{"formula": "H2TeO4", "sg": "P21/c", "case": "(100) surface", "xc": "r²SCAN+rVV10", "ionization potential (IP) [eV]": 8.04}